When C23H27BrO4 (P1) is calculated with r2SCAN+rVV10, the distance to the next valence band is 0.93 eV.
When triclinic CsFePO4·6H2O (P1) is calculated with r2SCAN+U, the electrons per atom (filled shells, P 3p) is 1.1, the band centre from the valence band top (filled shells, P 3p) is -6.20 eV, the electrons per atom (filled shells, O 2p) is 5.1 and the band centre from the valence band top (filled shells, O 2p) is -5.00 eV.